Simulation summary

At the r2SCAN+rVV10 level, the reaction OctSH → C8H17S* + H* (by S-H scission, opening one of the surface's Si-O bonds; OctSH = 1-octanethiol) on amorphous SiO₂ with a methylated surface, used as a model of SiOCH, having 2.8 Si-CH₃ and 1.4 OH per square nanometer (2.90 nm² cell) (remark: one patch of a glass that a learned potential made; the slab may have a lower form) shows a partial charge of the reacting Si atom at the transition state from Bader analysis of 3.25 e, a partial charge of the reacting O atom at the transition state from Bader analysis of -1.56 e, a partial charge of the reacting S atom at the transition state from Bader analysis of -0.54 e and a partial charge of the reacting H atom at the transition state from Bader analysis of 0.46 e.

According to r2SCAN+rVV10, the reaction C6H5S* + H2 → PhSH + H* at a full inhibitor layer of benzenethiol (bound by PhSH + NH2* → C6H5S* + NH3; 3.4 per nm²) on a-Si₃N₄ with 4.3 NH₂/nm² and 4.3 NH/nm² (1.16 nm² cell) (remark: one patch of a glass that a learned potential made; the slab has a lower form) has a partial charge of the reacting Si atom at the transition state from Bader analysis of 3.09 e and a partial charge of the reacting S atom at the transition state from Bader analysis of -0.37 e.

At the r2SCAN+rVV10 level, the reaction CH3(g) + H* → CH4(g) (abstraction by a radical) at a surface Si atom at a step's edge on step-and-terrace 4H-SiC(0001̄) surface, H-covered, with a step height of one bilayer (2.62 nm² cell) shows a QTAIM (Bader) charge of the reacting Si atom at the transition state of 2.72 e, a QTAIM (Bader) charge of the reacting H atom at the transition state of -0.50 e and a QTAIM (Bader) charge of the reacting C atom at the transition state of -0.11 e.

According to r2SCAN+rVV10, the reaction AsH3 → AsH2* + H* (with the H going to the surface's N or O, opening one of the surface's Si-N bonds) on a-Si₂N₂O with NH₂, OH and NH surface densities of 1.7, 3.4 and 3.4 nm⁻² (1.18 nm² cell) (remark: one patch of a glass that a learned potential made; the slab has a lower form) has a partial charge of the reacting Si atom at the transition state from Bader analysis of 3.19 e, a partial charge of the reacting N atom at the transition state from Bader analysis of -1.70 e, a partial charge of the reacting As atom at the transition state from Bader analysis of -0.05 e and a partial charge of the reacting H atom at the transition state from Bader analysis of 0.44 e.